## Si(100)-(2×1), with one H on each dimer atom, reaction Si-H* + HfCl4 → Si-HfCl3* + HCl, 1.18 nm² cell
ωB97M-V//r²SCAN+rVV10 results
remark: r2SCAN+rVV10 missed its lab check on barriers
activation barrier from the adsorbed state: 1.85 eV
ETS relative to the separated reactants: 1.26 eV

## methyl-terminated amorphous SiO2 with residual OH (2.8 Si-CH3 and 1.4 OH per nm²), a model of SiOCH, reaction hexyne → C6H10(CH3)* (in which the surface's Si-C bond parts, with what it took from the surface in brackets; hexyne = 3-hexyne), 1.45 nm² supercell
optB88-vdW//r²SCAN+rVV10 results
remark: r2SCAN+rVV10 missed its lab check on barriers; one patch of a glass that a learned potential made; the slab may have a lower form
activation barrier from the adsorbed state: 3.70 eV
ETS relative to the separated reactants: 2.75 eV

## Si0.5Ge0.5(100)-(2×1):Cl (one Cl per dimer atom), etch step (*Ge)SiCl3 → *GeCl + SiCl2(g) (SiCl2 leaving; once the site has reacted with 2 HCl), starting coordination of the Si site: 3 Cl at 2.03, 2.03, 2.04 Å + 1 Ge at 2.43 Å, scissile bonds 2.03 and 2.43 Å, A_cell = 1.22 nm²
RPBE//r²SCAN+rVV10 results
remark: r2SCAN+rVV10 missed its lab check on barriers; includes the strain of a crowded layer; one random arrangement of the alloy
activation energy barrier: 1.43 eV